Simulation summary

MGGAC run on LaNi2SbN [Cmcm], (100) surface, 5.6 Å film finished: work function = 4.16 eV
HLE17 run on Hf₂Co₂Au (1 0 0) surface [P4/mbm], 10.4 Å thick film finished: work function = 4.07 eV
WC run on Y₅N (11-20) surface [R-3m], 3.5 Å thick film finished: work function = 1.96 eV
PBEsol run on Zn7Al [I4/mmm], (100) surface, 9.7 Å film finished: work function = 4.48 eV